1. unsupported 6-cation-layer (010) slab cleaved from ferroelectric o-HfO2 (Pca21), polar direction c, strained -1.5% along both in-plane directions, no surface passivation: r2SCAN+rVV10 (remark: not checked against measurements) layer-averaged bond length for cation layer 1 (layer 1 outermost, both faces averaged) 2.062 Å, layer-averaged bond length for cation layer 2 (layer 1 outermost, both faces averaged) 2.093 Å, layer-averaged bond length for cation layer 3 (layer 1 outermost, both faces averaged) 2.121 Å
2. substrate-free Hf0.5Zr0.5O2 film 6 cation layers thick, cut parallel to the (100) plane of the antipolar Pbca crystal, indexed using lattice parameters 10.0, 5.2 and 5.1 Å, alternating planes of hafnium and zirconium, uptake of 3 H2O per 27 Å² cell on each face: r2SCAN+rVV10 (remark: not checked against measurements; some molecules are loosely bound and turn easily; sensitive to the arrangement of H) bond length averaged over cation layer 1 counting inward from the surface with the higher vacuum level E_vac 2.132 Å, bond length averaged over cation layer 2 counting inward from the surface with the higher vacuum level E_vac 2.141 Å, bond length averaged over cation layer 3 counting inward from the surface with the higher vacuum level E_vac 2.141 Å, bond length averaged over cation layer 4 counting inward from the surface with the higher vacuum level E_vac 2.141 Å, bond length averaged over cation layer 5 counting inward from the surface with the higher vacuum level E_vac 2.141 Å, bond length averaged over cation layer 6 counting inward from the surface with the higher vacuum level E_vac 2.134 Å
3. freestanding (010)-oriented monoclinic ZrO2 (P21/c) thin film with a thickness of 6 cation layers, adsorbate density 4 H2O/27 Å² on each face: r2SCAN+rVV10 (remark: not checked against measurements) layer-averaged bond length for cation layer 1 (layer 1 outermost, both faces averaged) 2.146 Å, layer-averaged bond length for cation layer 2 (layer 1 outermost, both faces averaged) 2.144 Å, layer-averaged bond length for cation layer 3 (layer 1 outermost, both faces averaged) 2.143 Å